Computed values

When a free-standing (-111) film of 6 cation layers cut from monoclinic (P21/c) ZrO2 (2×1 cell, bare) is calculated with r²SCAN+rVV10 (remark: not checked against measurements; the k-mesh can miss a band edge), the ionisation energy (mean of both faces) is 6.85 eV, the mean of the top- and bottom-surface EAs is 2.96 eV and the calculated E_g (counting any surface states) is 3.89 eV.

When a polar o-phase (Pca21) Hf0.5Zr0.5O2 (111) film with 3 layers of metal ions and vacuum on both sides (adsorbed OH⁻/H⁺ pairs at 1 per 45 Å² (anion on the positive face, cation on the negative), alternately stacked Hf and Zr planes, polar direction parallel to c) is calculated with r²SCAN+rVV10 (remark: not checked against measurements; sensitive to the arrangement of H; the k-mesh can miss a band edge), the ionization potential of the positively poled surface is 6.57 eV, the ionisation energy at the polarisation's negative face is 6.15 eV, the electron affinity χ of the positively poled surface is 2.36 eV, the χ (P⁻ surface) is 1.93 eV and the calculated E_g (counting any surface states) is 4.21 eV.